Simulation summary

tetragonal Co₂Ni₄In₂BC (space group I4/mmm, no. 139) by PBEsol+DMFT -> largest lasting moment of a d shell in the paramagnet 0.396 μB, largest instantaneous moment of a d shell 1.454 μB, mass enhancement of the quasiparticles 1.533